First-principles data

the intermediate in the aqueous cleavage of the Al-Sb bond of AlCl2(H2O)-SbH2 (a cluster model of AlSb) by water (3 further explicit waters, in pure water, hydrolysis; at this point: with the bond broken and no new group other than water on the metal) was studied in B3LYP-D4/C-PCM, where its Al–Sb(leaving group) distance equals 4.490 Å.

Within rev-vdW-DF2, the band of the scissor of CH2 bonded to two C (mixed with the antisymmetric deformation of CH3 bonded to C; one mode per cell) at the reacting site after the step O-H* + Si(nPr)Cl3 → O-Si(nPr)Cl2* + HCl on α-Al2O3(0001) (hydroxylated, bridging OH: 15.3 nm⁻²) (1.4 nm² cell) (remark: not checked against measurements; the product may have lower forms) is found to have a surface-normal component of the infrared intensity per cell of 0.1 km/mol.

the decomposition of surface-bound RuF5 to surface-bound RuF4 and F on Ru(0001) with 11.8 coadsorbed Si atoms per nm² (1.02 nm² cell) was studied in RPBE//rev-vdW-DF2 (remark: the layer has a lower arrangement that the search missed; an earlier saddle may be higher; a reactant or product has no intact minimum; further bonds break past the saddle; it binds differently on the clean surface), where its change in transition-state energy from the clean surface, with both energies relative to the gas equals -1.13 eV.

Mn_i in greenockite (cadmium monosulfide) was studied in hybrid DFT (HSE06) (remark: this charge state isn't settled), where its shortest Mn–S separation, defect charge +2 equals 2.47 Å.

Within binary-encounter-Bethe (BEB) theory on G0W0 levels//ωB97X-D3(BJ), gaseous GaH(OH)2 (name: hydridodihydroxogallium) (remark: not checked against measurements) is found to have a total electron ionization cross section at 100 eV of 7.39 Å², a total electron ionization cross section at 200 eV of 6.45 Å², a total electron ionization cross section at 500 eV of 4.20 Å² and a total electron ionization cross section at 1000 eV of 2.70 Å².

Within r²SCAN+rVV10//rev-vdW-DF2, the decomposition of adsorbed SiH2Cl2 to adsorbed SiH2Cl and adsorbed Cl on silicon-terminated C54 TiSi2(111) with 5.9 preadsorbed iodine atoms per square nanometer (1.36 nm² cell) (remark: the same calculation in rev-vdW-DF2 missed its lab check on clean surfaces' barriers; the surface itself rearranges; the layer rearranges into a lower form than its reference; the layer has a lower arrangement that the search missed; counts from the reactant's rearranged layer; the saddle is mainly another motion than the bond's breaking) is found to have a forward activation barrier from the adsorbed reactant of 1.37 eV.

the reaction Rh(cod)(Cp)* → Rh(Cp)* + cod* on Rh(100) (cod: 1,5-cyclooctadiene) was studied in optB88-vdW//rev-vdW-DF2 (remark: this method puts whole depositions too far uphill), where its ΔE of reaction with adsorbates at infinite separation equals -1.74 eV.

The reaction Ge-O-H* + LaCp3 → Ge-O-La(C5H5)2* + CpH (next cycle's ligand exchange; following O-H* + GeCl4 → O-GeCl3* + HCl and then O-GeCl3* + H2O → O-GeCl2(OH)* + HCl and then O-GeCl2(OH)* + H2O → O-GeCl(OH)2* + HCl and then O-GeCl(OH)2* + H2O → O-Ge(OH)3* + HCl; the grafted Ge is bonded to one O of the surface) on α-cristobalite SiO2(101) with 4.9 single silanols per nm² (1.63 nm² cell) was studied in RPBE//r²SCAN+rVV10 (remark: not checked against measurements), where its adsorption energy E_ads of the reactant (negative = exothermic) equals 0.09 eV, its ΔE_rxn (separated reactants → separated products) equals 0.27 eV, its net energy change from isolated reactants to isolated products at the most favorable site examined equals -0.29 eV, its reaction energy from isolated reactants to adsorbed products (before desorption) equals 0.13 eV and its energy cost of releasing the product molecule from the surface into the gas phase equals 0.15 eV.